{"formula": "ScHf5N5", "sg": "C2/m", "xc": "r2SCAN", "computed band gap [eV]": 0.00}
{"formula": "MgInGaS4", "sg": "P4_122", "xc": "HSE06", "computed band gap [eV]": 2.06}
{"formula": "Mg3WN4", "sg": "Pmn2_1", "xc": "HSE06", "computed band gap [eV]": 4.88}
{"formula": "SrGeSe2", "sg": "Pmc2_1", "xc": "HSE06", "computed band gap [eV]": 1.17}
{"formula": "RbTlSe3", "sg": "P21/c", "xc": "r2SCAN", "computed band gap [eV]": 1.11}
{"formula": "PrIrCl", "sg": "R-3m", "xc": "r2SCAN+D4", "remark": "4f levels left out", "computed band gap [eV]": 0.00}
{"formula": "Mn2Fe3Co6Ge", "sg": "Immm", "xc": "r2SCAN", "computed band gap [eV]": 0.00}
{"formula": "RuBe4Cd3Sn8P16", "sg": "I-4", "xc": "HSE06", "computed band gap [eV]": 0.00}
{"formula": "BaPd4P2", "sg": "P4_2/mnm", "xc": "r2SCAN", "computed band gap [eV]": 0.00}
{"formula": "Sr2MgP2", "sg": "Cmc2_1", "xc": "HSE06", "computed band gap [eV]": 1.97}
{"formula": "Ag3VO4", "sg": "C2/c", "xc": "HSE06", "computed band gap [eV]": 1.98}
{"formula": "Na2ThSe3", "sg": "C2/m", "xc": "DD-r2SCANH with spin-orbit coupling", "computed band gap [eV]": 3.79}